DFT results

| Compound | Symmetry | Case | Theory | Result |
|---|---|---|---|---|
| SnGeCSi5 | P222 | under uniaxial strain of -1.5% in the [001] direction | DFT-HSE06 | D(E) averaged from about 0.2 eV below to about 0.2 eV above E_F 0.048 states/eV per atom |
| TiMoCo | P3m1 | in the WMoCo lattice | DFT-PBEsol | D(E) averaged from about 0.2 eV below to about 0.2 eV above E_F 1.278 states/eV per atom; average band velocity magnitude at E_F 2.483 10⁵ m/s; degree of spin polarisation around E_F -12.21 %; largest on-site spin moment 0.727 μB |
| Co2IrSi2 | P3m1 | - | DFT-PBEsol | D(E) averaged from about 0.2 eV below to about 0.2 eV above E_F 0.865 states/eV per atom; degree of spin polarisation around E_F -17.55 %; largest on-site spin moment 1.264 μB |
| LaMg5 | F-43m | - | AM05 | D(E) averaged from about 0.2 eV below to about 0.2 eV above E_F 0.565 states/eV per atom |
| Mo4IrRhCu2 | P4/mmm | -4.5% isotropic strain within the (001) plane | GAM | D(E) averaged from about 0.2 eV below to about 0.2 eV above E_F 1.025 states/eV per atom; strain energy 78.96 meV atom⁻¹; average in-plane normal stress (+ tensile, − compressive) -21.68 GPa |
| Pd5Sn2 | P4/mmm | - | DFT-HSE06 | D(E) averaged from about 0.2 eV below to about 0.2 eV above E_F 0.186 states/eV per atom; arithmetic mean of the Voigt and Reuss shear moduli 54.59 GPa; Young's modulus E in the Hill approximation 145.8 GPa; C11 192.8 GPa; C12 122.3 GPa; C13 126.5 GPa |
| Fe4RhGa5 | P4/mmm | - | rSCAN | D(E) averaged from about 0.2 eV below to about 0.2 eV above E_F 0.809 states/eV per atom; degree of spin polarisation around E_F -59.64 %; largest on-site spin moment 2.174 μB |
| Hf3Zr3RuBi2 | P-62m | - | AM05 | D(E) averaged from about 0.2 eV below to about 0.2 eV above E_F 0.935 states/eV per atom |